Calculated properties

Q: What does r2SCAN+rVV10 give for the reaction O-H* + O-HfCl3* → (O)2HfCl2* + HCl (later ligand exchange; following O-H* + HfCl4 → O-HfCl3* + HCl; the grafted Hf is bonded to one O and two OH of the surface) on α-phase Al2O3(0001) surface after hydroxylation, with an areal density of bridging OH of 15.3 nm⁻² (in-plane supercell area 1.37 nm²)?
A: The ZPE correction to Ea is -0.10 eV and the change in the reaction energy on including ZPE, with the products fully separated is -0.14 eV.

Q: What does ωB97X-D3(BJ) give for gaseous GaMe2I (name: iododimethylgallium)?
A: The central atom–ligand distance d(Ga–C) is 1.956 Å, the R_Ga–I is 2.494 Å, the C–Ga–C valence angle is 131 deg and the C-Ga-I bond angle is 114 deg.

Task: estimate the r2SCAN result for La-substituted wurtzite Al0.67Sc0.33N (8.33% cation-site substitution) ((0001) film, equibiaxial strain -2%, one SQS realization (Al28Sc16La4N48), single polarization domain) (remark: not checked against measurements).
Answer: elastic constant C11 266 GPa, elastic constant C12 146 GPa, elastic constant C13 119 GPa, elastic constant C33 243 GPa and elastic constant C44 69 GPa

Q: What does transition-state theory on r2SCAN-D4//PBE0-D3(BJ) give for the gas-phase reaction In(NMe2) → InH + MeN=CH2 (remark: not checked against measurements; the saddle lies below the separated products)?
A: The log10 of the high-pressure-limit rate constant in s⁻¹ at 200 °C is 0.0, the log10 of the high-pressure-limit rate constant in s⁻¹ at 300 °C is 2.4 and the log10 of the high-pressure-limit rate constant in s⁻¹ at 400 °C is 4.1.

Q: What does transition-state theory on RPBE//r2SCAN+rVV10 give for the reaction AsH3(g) → AsH2* + H* (dissociative adsorption) at the two atoms of one dimer (bare Ge and bare Ge) on clean Si0.75Ge0.25(001)-(2×1) strained to Si (−1.0%) (in-plane supercell area 2.36 nm²) (remark: r2SCAN+rVV10 missed its lab check on barriers; one random arrangement of the alloy)?
A: The log10 r (r in s⁻¹ per free site), from the gas phase at 1 Torr and 400 °C is -1.6, the log10 r (r in s⁻¹ per free site), from the gas phase at 1 Torr and 600 °C is -0.7, the log10 r (r in s⁻¹ per free site), from the gas phase at 1 Torr and 800 °C is 0.0 and the log10 r (r in s⁻¹ per free site), from the gas phase at 1 Torr and 1000 °C is 0.5.

Task: estimate the detailed balance with unit sticking on rev-vdW-DF2 result for PH3 adsorbed on the Co(0001) surface (remark: this method missed its lab check on binding energies; some starts fell apart, so it may be short-lived).
Answer: desorption rate constant at 200 °C, log10(k/s⁻¹) 2.1, desorption rate constant at 300 °C, log10(k/s⁻¹) 4.3 and desorption rate constant at 400 °C, log10(k/s⁻¹) 5.9

Q: What does transition-state theory on r2SCAN-D4//PBE0-D3(BJ) give for the gas-phase reaction AlMe2Cl + NH3 → AlMeCl(NH2) + CH4 (remark: not checked against measurements; the barrier from the reactants' complex may be much higher)?
A: The log10 of the rate per molecule in s⁻¹ at a co-reactant partial pressure of 100 Pa and 200 °C is 2.4, the log10 of the rate per molecule in s⁻¹ at a co-reactant partial pressure of 100 Pa and 300 °C is 2.4 and the log10 of the rate per molecule in s⁻¹ at a co-reactant partial pressure of 100 Pa and 400 °C is 2.5.

Task: estimate the HSE06 result for Li/Zr co-substituted wurtzite GaN with cation-site fractions of 2.08% Li and 4.17% Zr (cell and ions relaxed to zero stress, single Ga45Zr2LiN48 SQS cell) (remark: not checked against measurements).
Answer: kt² 2.4 %

Q: What does DD-r2SCAN give for an interstitial H atom paired with a F dopant on an O site in HfZrO4 (Pc, no. 7) (atomically ordered alloy, global-minimum geometry for each charge state q) (remark: the pair may not be bound; not checked against measurements)?
A: The trap level Et − Ev (2+/0) is 4.17 eV, the pressure dependence of the (+2/0) level above EV, d(ET − EV)/dP is 0 meV/GPa and the pressure coefficient of EC − ε(+2/0) is 14 meV/GPa.

Q: What does r2SCAN+rVV10 give for the reaction Mo(C6H6)2 → C12H11Mo* + H* (by C-H scission) at a full inhibitor layer of acetic acid (bound by AcOH → C2H3O* + O* + ½ H2; 3.9 per nm²), less one molecule per cell, on bare (110) face of molybdenum (in-plane cell area 1.54 nm²) (remark: a spectator ligand has slipped on or left its metal; an unconfirmed saddle; the inhibitors move aside, over an unknown barrier)?
A: The C–H distance of the forming or breaking bond in the activated complex is 1.42 Å, the H–Mo distance of the forming or breaking bond in the activated complex is 1.85 Å and the C–Mo distance of the forming or breaking bond in the activated complex is 2.31 Å.

Task: estimate the r2SCAN+rVV10 result for a freestanding ZrO2 membrane with (101) faces and 8 cation layers, derived from the polar oIII polymorph (Pca2_1) (polarization along c, HF adsorbed on both sides, 3 per side per 37 Å² surface cell) (remark: not checked against measurements; it may have no barrier to the lower form; only metastable).
Answer: ⟨d_bond⟩ in cation layer 1 from the P+ face 2.113 Å, ⟨d_bond⟩ in cation layer 2 from the P+ face 2.151 Å, ⟨d_bond⟩ in cation layer 3 from the P+ face 2.146 Å, ⟨d_bond⟩ in cation layer 4 from the P+ face 2.130 Å, ⟨d_bond⟩ in cation layer 5 from the P+ face 2.138 Å and ⟨d_bond⟩ in cation layer 6 from the P+ face 2.124 Å

Task: estimate the HSE06 on r2SCAN geometries result for a Zn atom (neighbours O at 1.88, 1.91, 1.98 and 2.22 Å; nearest metal Zn at 2.93 Å; 3.91 Å from the defect) at interstitial H (charge +1; as a hydroxyl; nearest metals Zn at 2.5 Å, Ga at 2.5 Å, In at 2.6 Å, Zn at 2.6 Å and In at 2.9 Å) in amorphous InGaZnO4 (remark: such values missed their lab check; a learned potential made the glass; includes a lasting rearrangement of the glass).
Answer: nuclear quadrupole coupling constant C_Q of ⁶⁷Zn 35.8 MHz and quadrupolar asymmetry parameter ηQ 0.51

Q: What does rev-vdW-DF2 give for NH3 on Al/Co-terminated CoAl(110)?
A: The ΔZPE of adsorption is 0.11 eV, the Bader net charge Q_ads is 0.10 e, the ΔΦ_ads at an area of 0.91 nm² per adsorbate is -0.91 eV and the top harmonic vibrational frequency of the adsorbed species is 3425 cm^-1.

Q: What does r2SCAN give for the (10-15) twin boundary in WC-type TaN (remark: not checked against measurements)?
A: The work of separation into two free surfaces is 4.68 J m⁻².

Task: estimate the DD-RSH-CAM result for a C dopant on a Zn site in sphalerite ZnTe (remark: spin-orbit coupling matters here, and is left out).
Answer: trap level Et − Ev (2+/+) 0.41 eV, trap depth Ec − Et (2+/+) 2.39 eV, trap level Et − Ev (+/0) 0.77 eV, trap depth Ec − Et (+/0) 2.03 eV, trap level Et − Ev (0/2−) 2.00 eV and trap depth Ec − Et (0/2−) 0.80 eV

Task: estimate the rev-vdW-DF2 result for Co adatom on a freestanding h-BN monolayer (remark: not checked against measurements).
Answer: E_f (q = 0) vs. hcp Co 4.60 eV